Simulation summary

ZnBr₃ (C2, No. 5) by HSE06 → lowest optical phonon at the zone centre (negative if imaginary) 25.26 cm⁻¹
WTa₂S₂Se₄ (Cm, No. 8) by rVV10 → lowest optical phonon at the zone centre (negative if imaginary) 67.89 cm⁻¹